{"formula": "Al₂PbS₄", "sg": "No. 66", "case": "biaxially strained by +1% in the (001) plane", "xc": "DFT-LDA", "electron effective mass [electron masses]": 0.51}
{"formula": "ordered Hf₀.₅Zr₀.₅", "sg": "No. 187", "xc": "DFT (PBEsol)", "lowest optical phonon at the zone centre (negative if imaginary) [cm⁻¹]": 78.18}
{"formula": "AlBN2", "sg": "R3m", "case": "+1% biaxial strain in the (0001) plane", "xc": "WC", "hole mass (harmonic mean over directions) [m_e]": 0.654}
{"formula": "TiZrHf₂N₄", "sg": "No. 65", "case": "pressure: 2 GPa", "xc": "DFT (PBEsol)", "volume [Å³ per atom]": 10.9}